First-principles data

Crystal	Symmetry	System	Theory	Remark	d_min(N–O), q = +5 [Å]
B-Nb2O5	C2/c	interstitial N	hybrid DFT (HSE06)	the guest may have taken a host atom's site; this charge state isn't settled	1.20